Computed values

Task: estimate the HSE06-D3(BJ)//r2SCAN+rVV10 result for the etch step (*N)2(*NH)SiBr + HF(g) + H2O(g) → (*N)2(*NH)SiF + HBr(g) + H2O(g) (HF replacing Br, with H2O as the proton's relay) on NH₂/NH-terminated β-Si₃N₄(0001) (6.0 NH₂/nm², 6.0 NH/nm²) (in-plane cell area of 1.50 nm²) (remark: r2SCAN+rVV10 missed its lab check on barriers; a higher saddle may lie on the way; a proton is already shared or passed in the adsorbed state; the saddle covers only part of the step).
Answer: activation barrier (from the adsorbed state) 1.83 eV

Q: What does RPBE//r2SCAN+rVV10 give for the reaction Si2Cl6(g) → Si2Cl5* + Cl* (dissociative adsorption) at neighbouring atoms of two dimers in one row (bare Si and bare Si) on otherwise H-passivated Si(001)-2×1 surface (surface supercell of 2.36 nm²) (remark: r2SCAN+rVV10 missed its lab check on barriers)?
A: The activation barrier (from the adsorbed state) is 0.33 eV, the transition-state energy (relative to the separated reactants) is 0.90 eV, the reverse barrier is 2.45 eV and the overall barrier (largest rise from any state to a later one) is 0.90 eV.

Q: What does RPBE//r2SCAN+rVV10 give for the reaction O-ZrCl(OH)2* + H2O → O-Zr(OH)3* + HCl (co-reactant's ligand exchange; following O-H* + ZrCl4 → O-ZrCl3* + HCl and then O-ZrCl3* + H2O → O-ZrCl2(OH)* + HCl and then O-ZrCl2(OH)* + H2O → O-ZrCl(OH)2* + HCl; the grafted Zr is bonded to one O and one OH of the surface) on α-cristobalite SiO₂(101) with a single-silanol density of 4.9 nm⁻² (simulation cell of area 1.63 nm²) (remark: r2SCAN+rVV10 missed its lab check on barriers; the saddle may be that of another motion)?
A: The activation barrier (from the adsorbed state) is 0.58 eV, the transition-state energy (relative to the separated reactants) is 0.26 eV, the reverse barrier (from the adsorbed products) is 0.07 eV and the overall barrier (largest rise from any state to a later one, desorption included) is 0.69 eV.

Q: What does RPBE//r2SCAN+rVV10 give for the etch step (*Ge)2(*GeH)Ge(SH) + H2O(g) → (*Ge)2Ge(OH)(SH) + *GeH2 (H2O breaking the Ge-Ge dimer bond) on Ge(100)-(2×1), with one SH and one H on each dimer, and every SH on the same side of the row (at a site where one Ge atom starts bonded to S at 2.26, Ge at 2.45, Ge at 2.46, Ge at 2.50 Å, 1.28 nm² cell) (remark: r2SCAN+rVV10 missed its lab check on barriers)?
A: The activation barrier (from the adsorbed state) is 1.48 eV, the transition-state energy (relative to the separated reactants) is 1.41 eV and the reverse barrier is 0.74 eV.

Task: estimate the r2SCAN+rVV10 result for the reaction Nb-O + CH3OH → Nb-OCH3 + H-O of one molecule with one Nb-O bond in amorphous-phase Nb₂O₅ (one bond chosen for a low-lying TS, d(Nb–O) = 3.39 Å, ∠Nb–O–Nb = 113° and 134° from this bond, 5 O on the attacked Nb, 2 Nb on the leaving O) (remark: barely checked against measurements; a learned potential made the glass; other bonds change too; probably about 0.2 eV too low, to judge by coupled cluster on molecules; the search is unsure in glasses with a metal; the attacked bond doesn't fully break).
Answer: activation barrier (from the molecule's lowest state beside the bond) 0.28 eV

Task: estimate the ωB97M-V//r2SCAN+rVV10 result for the ligand transfer F* + Si(CH3)3(NMe2) → NMe2* + SiF(CH3)3, which hands NMe2 to a top Sc atom (originally bonded to 5 F) on ScF₃(100), fivefold site (cell area 1.62 nm²) (remark: r2SCAN+rVV10 missed its lab check on barriers).
Answer: activation barrier (from the adsorbed state) 1.94 eV, transition-state energy (relative to the separated reactants) 0.14 eV and reverse barrier (from the adsorbed products) 0.58 eV

Task: estimate the RPBE//r2SCAN+rVV10 result for the reaction O-H* + O-AlMe(OiPr)* → (O)2Al(OiPr)* + CH4 (later ligand exchange; following O-H* + AlMe2(OiPr) → O-AlMe(OiPr)* + CH4; the grafted Al is bonded to two O and one OH of the surface) on monoclinic HfO₂(001) hydroxylated to 7.6 bridging OH/nm² (simulation cell of area 1.06 nm²) (remark: r2SCAN+rVV10 missed its lab check on barriers).
Answer: activation barrier 1.01 eV and reverse barrier (from the adsorbed products) 1.18 eV

Task: estimate the rev-vdW-DF2//r2SCAN+rVV10 result for the reaction Ga (adatom) + Si (top layer) → Ga (top layer) + Si (adatom) (an adatom's exchange into the top layer) on clean strained Si(001)-(2×1), ε_∥ = +1.5% (surface supercell of 2.44 nm²) (remark: not checked against measurements; a bare dimer is flat rather than buckled in some state; its electronic state is in doubt; on this stretched face a flat dimer may be lower).
Answer: activation barrier (largest rise from a minimum to a saddle) 1.35 eV and reverse barrier (largest rise from a minimum to a saddle) 0.82 eV

Q: What does r2SCAN+rVV10 give for the reaction SiH4(g) → SiH3* + H* (dissociative adsorption) at the two atoms of one dimer (bare As and bare As) on clean InAs(001)-β2(2×4) (the dimer is a top one, 2.96 nm² cell) (remark: this method missed its lab check on barriers)?
A: The activation barrier (from the adsorbed state) is 1.79 eV, the transition-state energy (relative to the separated reactants) is 1.46 eV, the reverse barrier is 1.25 eV and the overall barrier (largest rise from any state to a later one) is 1.79 eV.

Q: What does HSE06-D3(BJ)//r2SCAN+rVV10 give for the reaction S-H* + SiH3(NiPr2) → S-SiH3* + HNiPr2 (first ligand exchange) on zinc-blende ZnS(110) bearing a full H₂S layer (one per top Zn) that is one-third dissociated to SH and H (surface supercell of 1.22 nm²) (remark: r2SCAN+rVV10 missed its lab check on barriers; a barrierless path may exist; a lower path may exist; the reference surface relaxed to a lower form)?
A: The activation barrier (from the adsorbed state) is 0.44 eV, the transition-state energy (relative to the separated reactants) is -0.10 eV and the reverse barrier (from the adsorbed products) is 0.74 eV.

Task: estimate the rev-vdW-DF2//r2SCAN+rVV10 result for the etch step (*Ge)2SiCl2 + Cl2(g) → (*Ge)SiCl3 + *GeCl (Cl2 breaking the Si-Ge back bond; once the site has reacted with 1 Cl2) on dimerized Si₀.₅Ge₀.₅(100)-(2×1) with all dimer atoms singly capped by chlorine (cleavage of the 2.43 Å bond of the Si initially coordinated by Cl at 2.03 and 2.09 Å and Ge at 2.37 and 2.43 Å, cell area 1.22 nm²) (remark: r2SCAN+rVV10 missed its lab check on barriers; a lower path may exist; includes the strain of a crowded layer; one random arrangement of the alloy).
Answer: activation barrier (from the adsorbed state) 0.42 eV, transition-state energy (relative to the separated reactants) 0.19 eV, reverse barrier 2.28 eV and overall barrier (largest rise from any state to a later one) 0.42 eV

Q: What does RPBE//r2SCAN+rVV10 give for the reaction O-H* + O-SiH(NMe2)2* → (O)2SiH(NMe2)* + HNMe2 (later ligand exchange; following O-H* + SiH(NMe2)3 → O-SiH(NMe2)2* + HNMe2; the grafted Si is bonded to one O of the surface) on hydroxyl-covered α-Al₂O₃(0001) surface bearing 15.3 bridging OH groups nm⁻² (surface supercell of 1.37 nm²) (remark: r2SCAN+rVV10 missed its lab check on barriers; a higher saddle may lie on the way; a lower path may exist)?
A: The activation barrier is 0.97 eV.

Task: estimate the PBE0-D3(BJ) on r2SCAN+rVV10 geometries result for the reaction Si-O + NH3 → Si-NH2 + H-O of one molecule with one Si-O bond in amorphous ZrSiO4 (mean over 3 typical bonds) (remark: barely checked against measurements; a learned potential made the glass; probably about 0.2 eV too low, to judge by coupled cluster on molecules; the search is unsure in glasses with a metal; includes the molecule's move from another atom, where it may react more easily; at some sites a higher saddle may lie on the way).
Answer: activation barrier (from the molecule's lowest state beside the bond) 2.76 eV

Task: estimate the HSE06-D3(BJ)//r2SCAN+rVV10 result for the reaction B(C2H5)3(g) + NH2* → NH(B(C2H5)2)* + C2H6(g) (exchange with a surface group; the two bonds swap partners) at a surface Al atom on otherwise clean AlN(10-10) (a neighbouring N bears H, 1.23 nm² cell) (remark: not checked against measurements).
Answer: activation barrier (from the adsorbed state) 1.99 eV, transition-state energy (relative to the separated reactants) -0.11 eV and reverse barrier (from the adsorbed products) 2.43 eV

Task: estimate the RPBE//r2SCAN+rVV10 result for the reaction NH3 → NH2* + H* (dissociative adsorption) on Rh(111) surface, no adsorbates or surface termination groups (surface supercell of 0.99 nm²) (remark: r2SCAN+rVV10 missed its lab check on barriers; its electronic state is in doubt; r2SCAN+rVV10's magnetism here may be an artefact).
Answer: activation barrier (from the adsorbed state) 1.53 eV, transition-state energy (relative to the separated reactants) 0.95 eV and reverse barrier 1.18 eV

Q: What does rev-vdW-DF2//r2SCAN+rVV10 give for the etch step *Ru + *Br → RuBr(g) (the Ru is an adatom, and takes Br from the terrace) on Ru(101̄0) with 1.1 Br/nm² on the terrace (cell area 0.92 nm²) (remark: not checked against measurements; another form of the site takes a further ligand with no barrier; its electronic state is in doubt; r2SCAN+rVV10's magnetism here may be an artefact)?
A: The activation barrier is 0.41 eV and the reverse barrier (from the adsorbed products) is 0.49 eV.

Task: estimate the rev-vdW-DF2//r2SCAN+rVV10 result for the reaction Pb (adatom) + Si (top layer) → Pb (top layer) + Si (adatom) (an adatom's exchange into the top layer) on clean Si₀.₇₅Ge₀.₂₅(001)-(2×1) surface of a layer commensurate with the silicon lattice (−1.0% in-plane strain) (surface supercell of 2.36 nm²) (remark: not checked against measurements; a structure isn't fully relaxed; one random arrangement of the alloy).
Answer: activation barrier 1.30 eV and reverse barrier 0.94 eV

Q: What does RPBE//r2SCAN+rVV10 give for the reaction Ti(NMe2)4 → Ti(NMe2)3* + NMe2* (dissociative adsorption) on Ni(111) surface, no adsorbates or surface termination groups (surface supercell of 0.83 nm²) (remark: r2SCAN+rVV10 missed its lab check on barriers; crowded by its periodic images)?
A: The activation barrier (from the adsorbed state) is 0.43 eV, the transition-state energy (relative to the separated reactants) is 1.82 eV, the reverse barrier is 0.36 eV and the overall barrier (largest rise from any state to a later one) is 1.82 eV.

Q: What does rev-vdW-DF2//r2SCAN+rVV10 give for the reaction AsH2C(CH3)3(g) + CH3* → AsHC(CH3)3* + CH4(g) (exchange with a surface group; the molecule's H atom bonds to the surface group's C atom, and the rest of the molecule stays on the surface) at a surface Ga atom on GaAs (110) surface, otherwise clean (H on an adjacent As, 1.35 nm² surface cell) (remark: not checked against measurements)?
A: The activation barrier (from the adsorbed state) is 1.16 eV, the transition-state energy (relative to the separated reactants) is 0.28 eV and the reverse barrier (from the adsorbed products) is 1.33 eV.

Task: estimate the r2SCAN+rVV10 result for the reaction O-H* + Sn(NMe2)4 → O-Sn(NMe2)3* + HNMe2 (first ligand exchange) on hydroxylated wurtzite ZnO(10-10), with 3.0 terminal OH, 3.0 bridging OH and 3.0 H2O per nm² (1.34 nm² cell) (remark: this method missed its lab check on barriers; a barrierless path may exist).
Answer: activation barrier (from the adsorbed state) 0.00 eV, transition-state energy (relative to the separated reactants) -1.44 eV, reverse barrier (from the adsorbed products) 0.08 eV and overall barrier (largest rise from any state to a later one, desorption included) 0.37 eV

Q: What does RPBE//r2SCAN+rVV10 give for the ligand transfer F* + CH3COCl → Cl* + CH3COF, which hands Cl to a top Zr atom (originally bonded to 6 F) on β-ZrF4(100) (1.54 nm² cell) (remark: r2SCAN+rVV10 missed its lab check on barriers; a higher saddle may lie on the way; a lower path may exist)?
A: The activation barrier (from the adsorbed state) is 0.74 eV, the transition-state energy (relative to the separated reactants) is 0.76 eV, the reverse barrier (from the adsorbed products) is 0.03 eV and the overall barrier (largest rise from any state to a later one, desorption included) is 0.76 eV.

Task: estimate the rev-vdW-DF2//r2SCAN+rVV10 result for the ligand transfer F* + AlCl(CH3)2 → Cl* + AlF(CH3)2, which hands Cl to a top Al atom (originally bonded to 5 F; already with 2 Cl in place of as many F) on α-AlF3(01-12) at its fivefold site (1.92 nm² cell) (remark: r2SCAN+rVV10 missed its lab check on barriers; a higher saddle may lie on the way; a lower path may exist; other bonds change too; the barrier may be largely the molecule's release from another site).
Answer: activation barrier (from the adsorbed state) 1.88 eV, transition-state energy (relative to the separated reactants) -0.04 eV and reverse barrier (from the adsorbed products) 0.58 eV

Task: estimate the r2SCAN+rVV10 result for the etch step *GeF2 + *O + HF(g) + HF(g) → *GeF2-F + *O-H + HF(g) (HF splitting its H-F bond over GeF2 and O, with a second HF as the proton's relay) on fluorinated tetragonal (rutile) GeO₂(110) with surface densities of 5.6 nm⁻² terminal F and 5.6 nm⁻² bridging F (site Ge initially bonded to O at 1.84, 1.84, 1.86, 1.86 Å and F at 1.92, 1.92 Å, 1.07 nm² cell) (remark: not checked against measurements; sensitive to the slab's thickness).
Answer: activation barrier (from the adsorbed state) 1.76 eV and transition-state energy (relative to the separated reactants) 1.01 eV

Task: estimate the r2SCAN+rVV10 result for the etch step CH3Cl(g) → CH3 (on 1 Ti) + Cl (on 1 Ti) (CH3Cl breaking its C-Cl bond) on bare (100) facet of TiN (cell area 1.16 nm²) (remark: not checked against measurements; its electronic state is in doubt).
Answer: activation barrier (from the adsorbed state) 0.41 eV, transition-state energy (relative to the separated reactants) -0.15 eV, reverse barrier 2.10 eV and overall barrier (largest rise from any state to a later one) 0.41 eV

Task: estimate the HSE06-D3(BJ)//r2SCAN+rVV10 result for the ligand transfer F* + Si(CH3)4 → CH3* + SiF(CH3)3, which hands CH3 to a top Hf atom (originally bonded to 6 F) on (1̄11) HfF₄ surface (cell area 1.78 nm²) (remark: r2SCAN+rVV10 missed its lab check on barriers).
Answer: activation barrier (from the adsorbed state) 1.46 eV, transition-state energy (relative to the separated reactants) 0.99 eV, reverse barrier (from the adsorbed products) 0.87 eV and overall barrier (largest rise from any state to a later one, desorption included) 1.46 eV

Q: What does rev-vdW-DF2//r2SCAN+rVV10 give for the reaction H* + H* → H2(g) (recombinative desorption) at two bonded surface atoms (Ga-H and N-H) on biaxially strained GaN(101̄0) (−1.5% in plane, otherwise clean) (surface supercell of 1.28 nm²) (remark: r2SCAN+rVV10 missed its lab check on barriers)?
A: The activation barrier is 2.44 eV and the reverse barrier (from the adsorbed products) is 0.78 eV.

Q: What does RPBE//r2SCAN+rVV10 give for the reaction C2H5* → H* + C2H4(g) (β-hydride elimination; the group's β H atom goes to a surface Sb atom that is bonded to its site) at two bonded surface atoms (Al-C2H5 and bare Sb) on AlSb (110) surface, otherwise clean (surface supercell of 1.61 nm²) (remark: not checked against measurements)?
A: The activation barrier is 1.89 eV, the reverse barrier (from the adsorbed products) is 0.47 eV and the overall barrier (largest rise from any state to a later one, desorption included) is 1.89 eV.

Task: estimate the r2SCAN+rVV10 result for the etch step HCl(g) → Cl (on 1 Zr) + H (on 1 O), with the surface's Zr-F, Zr-F and Zr-F formed, and F-Zr, Zr-F and Zr-F parted (HCl splitting its H-Cl bond, starting over Zr and O) on fluorinated (1̄11) surface of monoclinic ZrO₂ (18.0 F per nm²) (in-plane cell area of 1.33 nm²) (remark: not checked against measurements; a higher saddle may lie on the way; the saddle covers only a later part of the step; the surface is metastable, as it has a lower form).
Answer: activation barrier (from the adsorbed state) 0.95 eV, transition-state energy (relative to the separated reactants) 0.57 eV and overall barrier (largest rise from any state to a later one) 0.95 eV

Q: What does HSE06-D3(BJ)//r2SCAN+rVV10 give for the reaction H* + H* → H2(g) (recombinative desorption) at two neighbouring top atoms (In-H and In-H) on hydrogen-terminated InN(0001) surface (θ(H) = 3/4, in-plane cell area 1.30 nm²) (remark: r2SCAN+rVV10 missed its lab check on barriers)?
A: The activation barrier is 1.44 eV.

Q: What does ωB97M-V//r2SCAN+rVV10 give for the reaction O-H* + GaMe2(OiPr) → O-GaMe(OiPr)* + CH4 (first ligand exchange) on hydroxylated β-Ga₂O₃ substrate, (010) face, OH site density 5.8 nm^-2 (terminal) and 5.8 nm^-2 (bridging) (surface supercell of 1.37 nm²) (remark: r2SCAN+rVV10 missed its lab check on barriers; a higher saddle may lie on the way; other bonds change too)?
A: The activation barrier (from the adsorbed state) is 1.44 eV, the transition-state energy (relative to the separated reactants) is -0.60 eV, the reverse barrier (from the adsorbed products) is 2.02 eV and the overall barrier (largest rise from any state to a later one, desorption included) is 1.44 eV.

Task: estimate the HSE06-D3(BJ)//r2SCAN+rVV10 result for the reaction Ge2H6(g) → Ge2H5* + H* (dissociative adsorption; Ge2H5 goes to the Ge atom and H to the Sn atom) at the two atoms of one dimer (bare Ge and bare Sn) on otherwise H-passivated Ge(001)-2×1 surface (surface supercell of 2.56 nm²) (remark: r2SCAN+rVV10 missed its lab check on barriers).
Answer: activation barrier (from the adsorbed state) 0.95 eV, transition-state energy (relative to the separated reactants) 0.20 eV, reverse barrier 1.87 eV and overall barrier (largest rise from any state to a later one) 0.95 eV

Task: estimate the rev-vdW-DF2//r2SCAN+rVV10 result for the ligand transfer F* + SOCl2 → Cl* + SOFCl, which hands Cl to a top Li atom (originally bonded to 5 F) on (100) LiF surface (cell area 1.18 nm²) (remark: r2SCAN+rVV10 missed its lab check on barriers; a lower path may exist).
Answer: activation barrier (from the adsorbed state) 1.13 eV, transition-state energy (relative to the separated reactants) 0.81 eV, reverse barrier (from the adsorbed products) 0.77 eV and overall barrier (largest rise from any state to a later one, desorption included) 1.13 eV